AlCu (space group C2/m), (100) surface, 11.3 Å film
functional: r²SCAN+D3(BJ)
work function: 4.67 eV